At the GFN1-xTB (tight binding) level, a neutral H interstitial in beta-Si3N4 in P63/m (28-atom cell) shows a theoretical gap between filled and empty levels of 0.000 eV.